Computed values

compound & space group & functional & remark & formation energy [eV/atom] \\
\hline
tetragonal Ga4As3Sb & P-4m2, no. 115 & DFT (LDA) & doubtful: it includes the strain energy of another functional's geometry & -0.24 \\